DFT results

CuAu-ordered Ga$_{0.5}$Al$_{0.5}$As in P$\bar{4}$m2, Cu-for-Al substitution, atomically ordered alloy | DD-RSH-CAM (remark: this charge state isn't settled) | distance from the Cu atom to its nearest neighbour, As (charge +1) 2.40 Å | displacement of the Cu atom from the lattice site (charge +1) 0.06 Å
As$_{2}$Se$_{3}$ in C2/m, Cu at an interstitial site | hybrid DFT (HSE06) | distance from the Cu atom to its nearest neighbour, As (charge +1) 2.36 Å | distance from the Cu atom to its nearest neighbour, As (charge -1) 2.40 Å
zinc-blende InAs in F$\bar{4}$3m, Cu at an interstitial site | DD-RSH-CAM | distance from the Cu atom to its nearest neighbour, As (charge +1) 2.50 Å
ordered In$_{0.75}$Al$_{0.25}$As in P$\bar{4}$3m, Cu-for-In substitution, atomically ordered alloy | DD-RSH-CAM | distance from the Cu atom to its nearest neighbour, As (charge -1) 2.48 Å | displacement of the Cu atom from the lattice site (charge -1) 0.01 Å | distance from the Cu atom to its nearest neighbour, As (charge -2) 2.41 Å | displacement of the Cu atom from the lattice site (charge -2) 0.01 Å